| Compound | Space group | System | Theory | Remark | Result |
|---|---|---|---|---|---|
| PbAt2 | #186 | atomically thin sheet, 4L | DFT (LDA) | - | ionisation energy 6.0 eV |
| lanthanum nickel gallium germanide La2Ni3GaGe4 | #115 | neutral interstitial germanium, 30 atoms per supercell | GAM | - | electronic DOS in a window of about ±0.4 eV centered on the Fermi energy 0.410 states/eV per atom |
| hafnium zirconium tungsten carbide HfZrW2C4 | #12 | - | r2SCAN+SOC | doubtful: it includes the strain energy of another functional's geometry | formation enthalpy -0.5 eV/atom |
| Hf3ZrSe3Te5 | #156 | bismuth atom occupying a tellurium lattice site (site 1 of 5), 1 in every 20 substituted | rVV10 | - | ΔE_sub 1.5 eV |
| yttrium indium selenide YInSe3 | #11 | - | DFT-r2SCAN | - | formation enthalpy -1.4 eV/atom |
| Ca4LuB3O10 | Cm | Ge substituting for B (site 2 of 2), 1 in 6 | DFT-PBEsol | - | calculated widest gap in the density of states around E_F 1.667 eV; calculated HOMO-LUMO gap 0.362 eV |
| Sc2CoGa intermetallic | #123 | neutral scandium vacancy, 32 atoms per supercell | DFT-r2SCAN | - | electronic DOS in a window of about ±0.4 eV centered on the Fermi energy 0.467 states/eV per atom; near-E_F spin polarization 21.65 %; net magnetic moment of the simulation cell (spin only) 6.509 μ_B; max. atomic spin moment m_s 1.480 μ_B |
| Ta2NbW3 intermetallic | #65 | (010) face, 6.8 Å thin film | r2SCAN+D3(BJ) | - | work function φ 4.8 eV |